According to ωB97M-V//ωB97X-D3(BJ), the gas-phase dissociation Ga(allyl)Me2⁺ → Ga(allyl)Me + CH3⁺ (remark: not checked against measurements) has a dissociation energy D_0 of 5.40 eV.
At the ωB97M-V//ωB97X-D3(BJ) level, the gas-phase dissociation In(vinyl)⁻ → In⁻ + C2H3 (remark: not checked against measurements; an atom's spin-orbit lowering may be too small) shows a dissociation energy D_0 of 2.55 eV.
According to ωB97M-V//ωB97X-D3(BJ), the gas-phase dissociation Htfac⁺ (rearranged) → CH3C(O)CHCCF3⁺ (as loosely held pieces) + OH (parent molecule: trifluoroacetylacetone (enol)) (remark: not checked against measurements) has a dissociation energy D_0 of 3.36 eV.
According to ωB97M-V//ωB97X-D3(BJ), the dissociation of gas-phase RhF2⁺ into RhF⁺ and F (remark: not checked against measurements) has a dissociation energy D_0 of 2.70 eV.
According to ωB97M-V//ωB97X-D3(BJ), the gas-phase dissociation AuMe(N2)⁻ → Au(N2) + CH3⁻ (remark: not checked against measurements; a ligand is only loosely held, with no true bond) has a dissociation energy D_0 of 3.05 eV.
At the ωB97M-V//ωB97X-D3(BJ) level, the gas-phase dissociation Rh(NH2)(OAc)2⁺ → Rh(OAc)2⁺ + NH2 (remark: not checked against measurements; a ground state's spin is unsure) shows a dissociation energy D_0 of 2.48 eV.
At the ωB97M-V//ωB97X-D3(BJ) level, the gas-phase dissociation SiH2(PMe3)⁺ → SiH(PMe3) + H⁺ (remark: not checked against measurements) shows a dissociation energy D_0 of 10.03 eV.
At the ωB97M-V//ωB97X-D3(BJ) level, the gas-phase dissociation AlEtCl2⁻ → AlEtCl⁻ + Cl (remark: not checked against measurements) shows a dissociation energy D_0 of 4.28 eV.